First-principles data

Na4SrTe2F2 (space group P4/mmm), at 2 GPa; rev-vdW-DF2; volume: 26.1 Å³/atom